orthorhombic BaCaMgSbAs in Cmc2$_1$
functional: r2SCAN+rVV10
electron effective mass: 0.35 m_e

monoclinic K$_2$WCl$_2$F$_4$ in C2/m
functional: r2SCAN+U
electron effective mass: 14.00 m_e

monoclinic LiTiF$_5$ in C2/c
functional: r2SCAN
electron effective mass: 6.00 m_e

EuIr2P2 in P3221
functional: r2SCAN
electron effective mass: 1.10 m_e

trigonal Cs$_2$AgRuCl$_6$ in P-3m1
functional: r2SCAN+rVV10
electron effective mass: 2.30 m_e

C26H24Cl2N8NiO10S2 in P-1
functional: r2SCAN+rVV10
electron effective mass: 8.30 m_e

rhombohedral Ni$_2$Ge(BO$_3$)$_2$ in R-3
functional: r2SCAN+U+rVV10
electron effective mass: 12.00 m_e

tetragonal RbTlCaBr$_4$ in I4mm
functional: r2SCAN+rVV10
electron effective mass: 1.20 m_e

tetragonal Hg$_2$CdF$_6$ in P4$_2$/mnm
functional: r2SCAN
electron effective mass: 0.41 m_e

triclinic MgSnF$_4$ in P-1
functional: r2SCAN
electron effective mass: 1.20 m_e

CsMn2PdBr8 in P-1
functional: r2SCAN+U+rVV10
electron effective mass: 2.10 m_e

Ca4Cu3Zn2As5 in P63/mmc
functional: r2SCAN
electron effective mass: 0.19 m_e

monoclinic NiPuBr$_6$ in C2/m
functional: r2SCAN+U+rVV10
electron effective mass: 17.00 m_e

triclinic C$_2$H$_{16}$N$_2$Na$_4$O$_{16}$P$_4$Zn in P-1
functional: r2SCAN+rVV10
electron effective mass: 0.61 m_e

trigonal LiPbGaF$_6$ in P312
functional: r2SCAN
electron effective mass: 0.80 m_e

triclinic La$_3$Mo$_2$O$_{10}$ in P1
functional: r2SCAN+U
electron effective mass: 6.30 m_e

monoclinic Sr$_2$CmSbO$_6$ in P2$_1$/c
functional: r2SCAN
electron effective mass: 0.42 m_e

C10H9N3O2S2 in P-1
functional: r2SCAN+rVV10
electron effective mass: 4.10 m_e

Sr2NiPoO6 in C2/m
functional: r2SCAN+U
electron effective mass: 0.51 m_e

orthorhombic LaScTe$_3$ in Pnma
functional: r2SCAN+rVV10
electron effective mass: 1.30 m_e

triclinic C$_{14}$H$_{12}$O$_8$S in P-1
functional: r2SCAN+rVV10
electron effective mass: 3.40 m_e

monoclinic TlTm(SO$_4$)$_2$ in C2/m
functional: r2SCAN
electron effective mass: 0.71 m_e

orthorhombic Bi$_3$CrO$_7$ in C222$_1$
functional: r2SCAN+U
electron effective mass: 1.50 m_e

triclinic Rb$_2$VTe$_3$ in P-1
functional: r2SCAN+rVV10
electron effective mass: 4.60 m_e

orthorhombic ZnGaON in Pmc2$_1$
functional: r2SCAN
electron effective mass: 0.18 m_e

monoclinic C$_6$H$_{22}$B$_{10}$Ge$_2$ in P2/c
functional: r2SCAN+rVV10
electron effective mass: 2.80 m_e

orthorhombic Sb$_2$O$_5$ in Pbam
functional: r2SCAN
electron effective mass: 0.17 m_e

rhombohedral NaHF$_2$ in R-3m
functional: r2SCAN
electron effective mass: 0.63 m_e

monoclinic Ba$_2$Se$_3$ in C2/m
functional: r2SCAN+rVV10
electron effective mass: 0.37 m_e

monoclinic Cs$_2$K$_3$NaCl$_6$ in C2/m
functional: r2SCAN+rVV10
electron effective mass: 0.44 m_e

Mg2Ni3O8 in C2/m
functional: r2SCAN+U
electron effective mass: 1.80 m_e

monoclinic In$_2$MoO$_4$(TeO$_3$)$_2$ in P2$_1$/c
functional: r2SCAN+rVV10
electron effective mass: 1.50 m_e